DFT results

When SrAg2Zn [R3m] is calculated with PBEsol, the bulk modulus is 46 GPa. We ran PET-OMat-S (machine-learned potential) on Y$_2$Sc$_2$Sb$_3$Te [Cmmm, #65] and found that its bulk modulus is 60 GPa. When vanadium monoboride (VB) [Pnma, #62] is calculated with SevenNet-0 (machine-learned potential), the bulk modulus is 275 GPa. We ran r2SCAN on Cs$_4$BaSrCd$_2$As$_4$ [I$\bar{4}$2m, #121] and found that its bulk modulus is 22 GPa. We ran PET-OMat-S (machine-learned potential) on Ir2PtAl3 [P4/mmm] and found that its bulk modulus is 207 GPa. When ordered Cd$_{0.6}$Zn$_{0.4}$Se [Cm, #8] is calculated with r2SCAN, the bulk modulus is 56 GPa. When NbCo$_6$Al$_5$ [Cmmm, #65] is calculated with SevenNet-l3i5 (machine-learned potential), the bulk modulus is 175 GPa. When SnPb$_3$O$_8$ [Pm, #6] is calculated with MACE-MPA-0 (machine-learned potential), the bulk modulus is 102 GPa. When Mg$_3$TaPd$_4$ [P4/mmm, #123] is calculated with MACE-MPA-0 (machine-learned potential), the bulk modulus is 112 GPa. When BaHfV2O8 [P-3m1] is calculated with PBEsol, the bulk modulus is 71 GPa. We ran PBEsol on Cu$_3$Si$_2$ [R$\bar{3}$m, #166] and found that its bulk modulus is 144 GPa. We ran MACE-MPA-0 (machine-learned potential) on ScRu$_2$Ga$_2$ [P4/mbm, #127] (remark: doubtful: the cell is unstable against strain in DFT) and found that its bulk modulus is 166 GPa. When Ag$_7$Cu$_3$ [P4mm, #99] is calculated with PBEsol, the bulk modulus is 130 GPa. We ran EAM (force field) on PdFeCu$_3$Ni$_2$ [P1, #1] and found that its bulk modulus is 131 GPa. We ran PET-OMat-S (machine-learned potential) on Co$_3$PtNi$_2$ [P3m1, #156] and found that its bulk modulus is 192 GPa. We ran rigid-ion Morse (force field) on Ti$_3$SiO$_8$ [Immm, #71] and found that its bulk modulus is 241 GPa. When Ag$_5$Au$_3$ [Pmm2, #25] is calculated with MACE-MPA-0 (machine-learned potential), the bulk modulus is 97 GPa. We ran PET-OMAD-S (machine-learned potential) on Sc$_8$C$_2$N$_2$SeS$_3$ [C2/m, #12] and found that its bulk modulus is 132 GPa. When Sr$_2$CdO$_3$ [Immm, #71] is calculated with MACE-MPA-0 (machine-learned potential), the bulk modulus is 92 GPa. When Co$_2$Ga$_2$Sn [P$\bar{3}$m1, #164] is calculated with MACE-MPA-0 (machine-learned potential), the bulk modulus is 115 GPa. When Al$_4$B$_2$As$_3$Sb$_3$ [Cm, #8] is calculated with PET-OMAD-S (machine-learned potential), the bulk modulus is 70 GPa. We ran PBEsol on La$_7$BiSb$_2$N$_2$ [I4/mmm, #139] and found that its bulk modulus is 68 GPa. We ran PBEsol on SrAu$_2$Ga [P6$_3$/mmc, #194] and found that its bulk modulus is 60 GPa. When In$_3$GaAs$_2$Sb$_2$ [Amm2, #38] is calculated with PET-MAD-S 1.6+D3(BJ) (machine-learned potential), the bulk modulus is 52 GPa.